Simulation summary

Within HSE06 (partly with r2SCAN force constants) + T-matrix and Boltzmann transport, zinc-site tungsten in ZnInGaO4 (No. 160) (ordered model, q = +4, n_def = 1×10²⁰ cm⁻³, T = 300 K, BTE-RTA without phonon-carrier scattering) (remark: the same calculation in r2SCAN missed its lab check on dopants that give free carriers; the defect's scattering is probably a little low; the real, disordered material conducts heat much less well) is found to have a phonon mean free path (below which 50% of the heat is carried) of 340 nm.